Calculated properties

Q: What does r2SCAN give for the (20-21) surface of NaSrP [P-62m]?
A: The E_surf is 0.75 J m⁻².

Task: estimate the r2SCAN result for the (511) cubic Dy4CoAl surface [F-43m, #216].
Answer: E_surf 1.27 J m⁻²

Task: estimate the r2SCAN result for the (311) Nowotny–Juza LiMgAs surface (remark: perhaps lowered by a distortion).
Answer: E_surf 0.11 J m⁻²

Q: What does r2SCAN give for the (111) face of cubic AgPF6 (silver(I) hexafluorophosphate) [Fm-3m, #225] (remark: may be polar)?
A: The E_surf is 0.75 J m⁻².

Task: estimate the r2SCAN result for the (511) orthorhombic MnNi4 surface [Cmmm, #65].
Answer: E_surf 2.17 J m⁻²

Q: What does r²SCAN+rVV10 give for the (01-18) rhombohedral Tl2BiSbTe4 surface [R-3m, #166]?
A: The E_surf is 0.31 J m⁻².

Q: What does r2SCAN give for the (211) tetragonal La8Ge5Se surface [I-4, #82]?
A: The E_surf is 0.94 J m⁻².

Task: estimate the r2SCAN result for the (111) cubic ZrRhSb surface [F-43m, #216] (remark: may be polar).
Answer: E_surf 1.87 J m⁻²